| Formula | Case | Theory | Remark | Result |
|---|---|---|---|---|
| low quartz (SiO₂) | (As_Si + Oᵢ) complex, charge 0, spin 1/2, about C1 symmetry, nucleus: O with 1 Si at 1.62 Å and 1 As at 1.78 Å, 2.2 Å from the atom with the most spin | PBEsol on HSE06 geometries | - | isotropic ¹⁷O hyperfine coupling a -9.98 MHz; axial ¹⁷O hyperfine coupling b (A∥ = a + 2b) -37.9 MHz; quadrupole coupling eQVzz/h of ¹⁷O -5.52 MHz; net spin on the atom (in its Voronoi cell) 0.218 electrons |
| Si(100)-(2×1), with one OH and one H on each dimer, and every OH on the same side of the row | Cl atom (bonded to Hf; one of 4 alike) of intact adsorbed HfCl4, coverage 0.85 per nm² | PBEsol ΔSCF on r2SCAN+rVV10 geometries | its lab check passed, but had no case like this | core-level Cl 2p3/2 binding energy (from the vacuum level of the adsorbate-free surface, calibrated to one measured line) 202.98 eV |
| gas-phase dissociative ionization e⁻ + SiMe(CF3) → SiMe + CF3⁺ + 2 e⁻ | - | ωB97M-V//ωB97X-D3(BJ) | not checked against measurements | thermochemical threshold energy at 0 K 12.17 eV |
| HF attack on SiF₃-CH₂SiH₃ (a cluster representing SiC or SiCO) in water leading to Si–C cleavage | plus 3 explicit H2O, etchant conc. 1 M, proceeding associatively | LC-ωPBE-D3(BJ)/SMD//B3LYP-D4 | this method missed its lab check | Gibbs energy of the reactant complex relative to the separated reactants (25 °C) 31.2 kJ/mol; Gibbs energy of the first transition state relative to the separated reactants (Si-F forms and H transfer, 25 °C) 41.3 kJ/mol; Gibbs energy of the intermediate relative to the separated reactants (adduct, 25 °C) 15.5 kJ/mol; Gibbs energy of the second transition state relative to the separated reactants (Si-O forms, Si-C breaks and 2 H transfers, 25 °C) 141.4 kJ/mol; Gibbs energy of the product complex relative to the separated reactants (25 °C) -60.1 kJ/mol |
| C-doped Si₃Ge (P-4m2, 0.694% of Si sites substituted, 2.5×10²⁰ cm⁻³) | ordered alloy, periodic array of neutral dopants, site beside 4 Si, at the undoped r2SCAN lattice, site symmetry -42m, no spin-orbit coupling | LAK on r2SCAN geometries | not checked against measurements; another form is close in energy, and other methods may prefer it | dopant scattering potential for electrons (rms matrix element times cell volume, between states 0.38 Å⁻¹ apart and 0.18 eV from the band edge) 33 eV Å³ |
| surface reaction Cp(ads) → CHCHCHCHCH(ads) on Rh(111) | - | rev-vdW-DF2 | not checked against measurements | reaction energy (each species adsorbed separately) 0.36 eV |
| amorphous Ga2O3 | O atom (bonded to 3 Ga; 2.56 Å from the defect) at an O vacancy holding one H (charge +1; as H on metal; the missing O was bonded to 3 Ga; nearest metals Ga at 1.7 Å, Ga at 2.5 Å, Ga at 2.6 Å, Ga at 3.6 Å and Ga at 3.6 Å) | LAK on r2SCAN geometries | such values missed their lab check; a learned potential made the glass; includes a lasting rearrangement of the glass | quadrupole coupling C_Q of ¹⁷O 5.50 MHz |
| polar orthorhombic (Pca21) ZrO2 with Sr on 3.12% of the cation sites and Ta on 6.25% of the cation sites | stress-free, one quasi-random Zr29Ta2SrO64 cell | r2SCAN | not checked against measurements | lattice constant a 5.294 Å; lattice constant b 5.077 Å; lattice constant c 5.106 Å |
| amorphous In-Ga-Zn oxide (In:Ga:Zn = 3:2:1) | O atom (bonded to 3 In and 1 Zn; 2.77 Å from the defect) at an O vacancy (charge +2; the missing O was bonded to 3 In and 1 Ga; nearest metals In at 2.1 Å, In at 2.5 Å, In at 2.5 Å, Ga at 2.8 Å and Ga at 3.7 Å) | LAK on r2SCAN geometries | such values missed their lab check; a learned potential made the glass | quadrupole coupling C_Q of ¹⁷O 2.46 MHz |
| 2×1-reconstructed (100) face of germanium with each row consisting of identically oriented OH–Ge–Ge–H dimers | band of the Mo-Cl stretch of Cl bonded to Mo (mixed with the skeletal bend at Mo bonded to Cl and three O; one mode per cell) at the reacting site after the step O-H* + MoO2Cl2 → O-MoO2Cl* + HCl, cell area 1.3 nm² | PBEsol | not checked against measurements; the product may have lower forms | infrared intensity (per cell, field normal to the surface) 23 km/mol |
| Co at the coincidence interface of Cu(111) with Ru(0001) | most stable site, one solute atom per 0.72 nm², matched at 13:12 surface cells, rotated by 16.1°, Ru strained by -2.7% and -2.7% | r2SCAN | an idealized interface, with no sites tried inside the Ru | shortest Co-Cu distance from the solute 2.47 Å; shortest Co-Ru distance from the solute 2.62 Å; Bader charge of the Co solute 0.19 e; Hirshfeld magnetic moment of the Co solute 1.85 μB; Voronoi volume of the Co solute 12.0 Å³ |
| amorphous ternary oxide containing indium and gallium in a mole ratio of 3 to 1 | In atom (bonded to 4 O; 3.08 Å from the defect) at an O vacancy holding one H (charge -1; as H on metal; the missing O was bonded to 3 In and 1 Ga; nearest metals In at 2.1 Å, Ga at 2.2 Å, In at 2.5 Å, In at 2.7 Å and In at 3.7 Å) | LAK on r2SCAN geometries | such values missed their lab check, which had only other elements; a learned potential made the glass; it may ionize in a larger cell; metals trap two of the electrons, and in HSE06 such forms are almost never as stable as charge +1 | quadrupole coupling C_Q of ¹¹⁵In -230 MHz |
| Si(OEt)4 adsorbed on a free monolayer of MoS2 | molecular adsorbate, areal density 0.72 nm⁻² | r2SCAN+rVV10 | - | deformation energy of the surface 0.00 eV; deformation energy of the adsorbate 0.08 eV; interaction energy of the deformed adsorbate and surface -0.79 eV; nonlocal dispersion term of the adsorption energy -0.60 eV |
| otherwise adsorbate-free Si(001) 2×1 surface with one C atom in the subsurface directly under the adsorption site | reaction Cl* + H* → HCl(g) (recombinative desorption) at neighbouring atoms of two dimers in one row (Si-Cl and Si-H), 2.36 nm² surface cell | HSE06-D3(BJ)//r2SCAN+rVV10 | r2SCAN+rVV10 missed its lab check on barriers; a bare dimer is flat rather than buckled in some state; a state with two lone dangling bonds may have a lower, spin-polarized form | activation barrier 2.76 eV; overall barrier (largest rise from any state to a later one, desorption included) 3.12 eV |
| copper interstitial in amorphous W₄N | starting positions at the largest voids, after relaxation, mean over sites | RPBE on r2SCAN geometries | the same calculation in r2SCAN missed its lab check; a learned potential made the glass; the glass settled further at some sites; single hops understate the barrier to diffusion | barrier of the easiest single hop 1.43 eV; solution energy at the easiest hop's saddle (against bulk Cu) 2.67 eV |
| amorphous Si₃N₄ with surface densities of 4.3 NH₂ and 4.3 NH per nm² | HfCl4 adsorbed on a full inhibitor layer of 1,2-ethanedithiol (bound by ethanedithiol + NH2* → C2H5S2* + NH3; 3.4 per nm²), 1.16 nm² slab cell, gas phase at 10 Pa | transition-state theory on rev-vdW-DF2//r2SCAN+rVV10 | not checked against measurements; one patch of a glass that a learned potential made; the reference layer relaxed to a lower form; the slab has a lower form; with estimated vibrations | log10 of the equilibrium fractional coverage by the intact molecule, ignoring reactions (250 °C) -3.7 |